Computed values

clean α-Al₂O₃(0001) slab, surface Al atom (bonded to 5 O; 1.5 Å below the adsorbate-free surface's top heavy atom) beside intact adsorbed hexafluoroacetylacetone (enol), coverage 0.73 per nm² | r2SCAN on r2SCAN+rVV10 geometries (remark: at best metastable, as a reacted form is lower; a bond of the surface opens) | Al Bader charge (ground state) 2.51 e | Al Bader charge (core-hole state, incl. hole charge) 2.96 e